Cu2Ge [I4/mmm] was studied in r²SCAN, where its CIELAB lightness L* equals 83, its a* value equals 0.00, its colour coordinate b* equals 3 and its chroma (C*ab) equals 3.
BHf5In3 [P63/mcm, no. 193] was studied in r²SCAN, where its CIELAB lightness L* equals 76, its a* value equals 1, its colour coordinate b* equals 1 and its chroma (C*ab) equals 1.
Within r²SCAN, RuSc6Sn2 [P-62m, no. 189] is found to have a CIELAB lightness L* of 73, an a* value of -2, a colour coordinate b* of 0.00 and a chroma (C*ab) of 2.
Within r²SCAN, LaRh6SiSn3 [P-6m2, no. 187] is found to have a CIELAB lightness L* of 78, an a* value of -1, a colour coordinate b* of 1 and a chroma (C*ab) of 1.
Within r²SCAN, AgIn3Sr2 [Cm, no. 8] is found to have a CIELAB lightness L* of 82, an a* value of -2, a colour coordinate b* of 5 and a chroma (C*ab) of 5.
Within r²SCAN, AlPd6Zn5 [Immm, no. 71] is found to have a CIELAB lightness L* of 79, an a* value of 4, a colour coordinate b* of 10 and a chroma (C*ab) of 11.
Within r²SCAN+rVV10, CuTe (copper monotelluride) [P4/nmm, no. 129] is found to have a CIELAB lightness L* of 80, an a* value of 2, a colour coordinate b* of 63 and a chroma (C*ab) of 63.
Within r²SCAN, NRe3 [P-6m2, no. 187] is found to have a CIELAB lightness L* of 77, an a* value of -1, a colour coordinate b* of 2 and a chroma (C*ab) of 2.